First-principles data

Compound  System  Method  Remark  Binding energy with respect to atomic Cl (positive = exothermic binding) at EF = EV of amorphous InGaZnO₄ [eV]  Cl binding energy with EF at midgap of a-InGaZnO₄ (free-atom reference, positive = bound) [eV]  Cl binding energy with EF at the conduction band edge of a-InGaZnO₄ (free-atom reference, positive = bound) [eV]
an O vacancy with added Cl near the interface of amorphous SiO2 on amorphous InGaZnO4 (model 2)  1.2 Å into the amorphous InGaZnO4 from interface 1  HSE06  one site in one model; the defect moves or rebonds away from this site; a nearby site is lower; a lower structure may be missing; not checked against measurements  0.47  1.78  3.09